First-principles data

rhombohedral perovskite AlLaO3, Rh_La center by DD-RSH-CAM → spectral width of the emission at T = 300 K (e⁻ capture, initial q = 0) 0.87 eV
InAl3As4 (space group P-43m), Cr on Al's site, an ordered alloy by hybrid DFT (HSE06) (remark: this method missed its lab check on levels) → spectral width of the emission at T = 300 K (e⁻ capture, initial q = 0) 0.24 eV
cubic ordered In0.25Al0.75P (space group P-43m), Zr_Al center, an ordered alloy by hybrid DFT (HSE06) (remark: this method missed its lab check on levels) → photoluminescence linewidth at 300 K for recombination of a valence-band hole with the defect in charge state 0 0.23 eV
cubic ordered Mg0.75Cd0.25Te (space group P-43m), Re_Mg center, an ordered alloy by hybrid DFT (HSE06) → spectral width of the emission at T = 300 K (e⁻ capture, initial q = +1) 0.36 eV
cubic Sc2O3 (space group Ia-3), Rh on Sc's site, on the 8a site with 6 O neighbours at a mean 2.12 Å by hybrid DFT (HSE06) → photoluminescence linewidth at 300 K for recombination of a valence-band hole with the defect in charge state -1 0.79 eV
tetragonal ordered AlSb0.5As0.5 (space group P-4m2), Ru_i center, an ordered alloy by hybrid DFT (HSE06) (remark: a lower state may be missing; this method missed its lab check on levels) → photoluminescence linewidth at 300 K for recombination of a valence-band hole with the defect in charge state 0 0.22 eV
1T-HfS2, Cu_Hf center by hybrid DFT (HSE06) (remark: a lower state may be missing; this method missed its lab check on levels) → spectral width of the emission at T = 300 K (e⁻ capture, initial q = -1) 0.40 eV
zinc-blende SZn, Pd_Zn center by DD-RSH-CAM → photoluminescence linewidth at 300 K for recombination of a valence-band hole with the defect in charge state -1 0.33 eV
tetragonal GeO2, Se_O center by DD-RSH-CAM → photoluminescence linewidth at 300 K for recombination of a valence-band hole with the defect in charge state 0 0.65 eV
Ga3AlP4 (space group P-43m), Rh on Ga's site, an ordered alloy by DD-RSH-CAM (remark: a lower state may be missing) → spectral width of the emission at T = 300 K (e⁻ capture, initial q = +1) 0.29 eV
cubic CdTe, Sb_Te center by DD-RSH-CAM (remark: a lower state may be missing; this method missed its lab check on levels) → spectral width of the emission at T = 300 K (e⁻ capture, initial q = 0) 0.29 eV
B-Nb2O5, Ir_Nb center by hybrid DFT (HSE06) (remark: a charge may not be stable) → photoluminescence linewidth at 300 K for recombination of a valence-band hole with the defect in charge state -1 0.66 eV
GaAl7N8 (space group Cm), Ba on Al's site, an ordered alloy, on the 2a site with 4 N neighbours at a mean 1.90 Å by hybrid DFT (HSE06) (remark: a lower state may be missing; not checked against measurements) → spectral width of the emission at T = 300 K (e⁻ capture, initial q = 0) 0.58 eV
tetragonal BaO3Ti, Mn_i center by hybrid DFT (HSE06) (remark: the perfect host is probably unstable at 0 K; a lower state may be missing; this method missed its lab check on levels) → photoluminescence linewidth at 300 K for recombination of a valence-band hole with the defect in charge state +2 0.50 eV
triclinic ordered GeSe0.25S0.75 (space group P-1), C_S center, an ordered alloy, on the 2i site with 3 Ge neighbours at a mean 2.43 Å by hybrid DFT (HSE06) (remark: a charge may not be stable) → spectral width of the emission at T = 300 K (e⁻ capture, initial q = -1) 0.30 eV
ferroelectric LiO3Ta (space group R3c), Be_Li center by DD-RSH-CAM (remark: this method missed its lab check on levels) → photoluminescence linewidth at 300 K for recombination of a valence-band hole with the defect in charge state 0 0.67 eV
ZrSiO4 (space group I41/amd), interstitial Ti by hybrid DFT (HSE06) (remark: a lower state may be missing; this method missed its lab check on levels) → photoluminescence linewidth at 300 K for recombination of a valence-band hole with the defect in charge state +2 0.69 eV
cubic AsGa, Sn_As center by hybrid DFT (HSE06) (remark: a charge may not be stable; not checked against measurements) → spectral width of the emission at T = 300 K (e⁻ capture, initial q = 0) 0.28 eV
Zn4SeS3 (space group P-43m), P on Se's site, an ordered alloy by DD-RSH-CAM (remark: this method missed its lab check on levels) → spectral width of the emission at T = 300 K (e⁻ capture, initial q = 0) 0.41 eV
tetragonal ordered Mg0.5Zn0.5Se (space group P-4m2), Ge_Se center, an ordered alloy by hybrid DFT (HSE06) → photoluminescence linewidth at 300 K for recombination of a valence-band hole with the defect in charge state -1 0.41 eV
rhombohedral FOY, Fe_Y center by hybrid DFT (HSE06) (remark: this method missed its lab check on levels) → photoluminescence linewidth at 300 K for recombination of a valence-band hole with the defect in charge state -1 0.75 eV
cubic ordered Mg0.125Zn0.875Se (space group F-43m), Si_Se center, an ordered alloy, on the 16e site with 4 Zn neighbours at a mean 2.47 Å by DD-RSH-CAM → photoluminescence linewidth at 300 K for recombination of a valence-band hole with the defect in charge state -1 0.36 eV